- amorphous (In2O3)0.46(SnO2)0.336(SiO2)0.117(WO3)0.088: r2SCAN+rVV10 (remark: a learned potential made the glass) average In Born effective charge Z* 3.35 e, average O Born effective charge Z* -2.08 e, average Si Born effective charge Z* 3.33 e, average Sn Born effective charge Z* 4.03 e, average W Born effective charge Z* 5.40 e
- amorphous N57.14Si42.86, F_N, site average at EF = Ev, μ values from the F2 and N2 molecules: hybrid DFT (HSE06) (remark: this method failed its lab check in oxides; a learned potential made the glass; a lower structure may be missing) formation energy in charge state +2 -2.81 eV, formation energy in charge state 0 -0.61 eV
- amorphous Ga39Zn33In28 oxide: DFT (r2SCAN) (remark: a learned potential made the glass) DC dielectric constant 13.749
- amorphous Ag11Te89: r2SCAN with HSE06's shift (remark: a learned potential made the glass) n at 1550 nm 5.546